Computed values

Q: What does r2SCAN+rVV10 give for α-cristobalite SiO2(101) with 4.9 F per nm², after replacing 1.8 O per nm² by 2 F each (1.63 nm² cell) (remark: from a provisional projection)?
A: The average Si-O back-bond ICOHP before surface modification (bonds that stay intact, surface Si that receives 1 added F) is -9.09 eV and the final-state average ICOHP of the unbroken back bonds to O of surface Si atoms having 1 added F neighbors is -9.22 eV.

Q: What does harmonic transition-state theory on RPBE//rev-vdW-DF2 give for the reaction Mo(PhEt)2* → Mo(PhEt)* + PhEt* on Mo(110) (PhEt: ethylbenzene) (remark: the path may rise further; only an estimate, as no saddle converged; the reactant is unbound in this method, so this means little)?
A: The log10 kf(200 °C) in s⁻¹ is 1.1, the log10 kf(300 °C) in s⁻¹ is 3.1 and the log10 kf(400 °C) in s⁻¹ is 4.4.

Q: What does r2SCAN on r2SCAN+rVV10 geometries give for a surface Al atom (bonded to F and 3 O, and to Cl of the adsorbate; 1.6 Å below the adsorbate-free surface's top heavy atom) beside intact adsorbed AlMe2Cl on a-Al2O3 (7.2 F/nm²) (θ = 0.90 nm⁻²) (remark: one small patch, and a learned potential made the glass; the surface is metastable, as it has a lower form; a bond of the surface opens)?
A: The Bader atomic charge q(Al) in the electronic ground state is 2.51 e and the Bader charge on Al in the core-hole state, including the charge of the hole is 2.90 e.

Task: estimate the ωB97X-D3(BJ) result for gaseous MgCl(NH2)⁺ (doublet, cation of: amidochloromagnesium).
Answer: zero-point energy EZP 0.676 eV, harmonic frequency of the softest vibrational mode 60 1/cm and highest harmonic frequency 3514 1/cm